PET-MAD-S 1.6 (machine-learned potential) gives a (110)-oriented RuPtZnAl surface (F-43m, no. 216) (film 4.2 angstroms in thickness) an E_surf of 1.99 J/m^2.
DFT-LDA predicts that the (001) surface of HfPtGe (Pnma) (11.5 Å film) (remark: doubtful: it includes the strain energy of another functional's geometry) has an E_surf of 2.46 J/m^2.